When a defect pair of a gold substitutional and an indium substitutional in diamond cubic silicon (Fd-3m, No. 227) (global-minimum configuration found for each charge state) is calculated with r²SCAN, the lowest principal value of the elastic dipole (positive if it expands the crystal) (charge +1, Fermi level at the valence band top) is 3.4 eV, the middle principal value of the elastic dipole (positive if it expands the crystal) (charge +1, Fermi level at the valence band top) is 7.2 eV and the highest principal value of the elastic dipole (positive if it expands the crystal) (charge +1, Fermi level at the valence band top) is 14.9 eV.